Computed values

As₂Se₃ in C2/m, phosphorus atom occupying a selenium lattice site, on the 4i site with 3 As neighbours at a mean 2.64 Å by r2SCAN+rVV10 → distance from the P atom to its nearest neighbour, Se (charge +1) 2.30 Å, displacement of the P atom from the lattice site (charge +1) 0.79 Å, distance from the P atom to its nearest neighbour, As (charge -1) 2.37 Å, displacement of the P atom from the lattice site (charge -1) 0.28 Å
α-GeSe in Pnma, phosphorus interstitial defect by r2SCAN+rVV10 (remark: this charge state isn't settled) → distance from the P atom to its nearest neighbour, Se (charge +3) 2.19 Å, distance from the P atom to its nearest neighbour, Se (charge +2) 2.20 Å, distance from the P atom to its nearest neighbour, Se (charge -1) 2.18 Å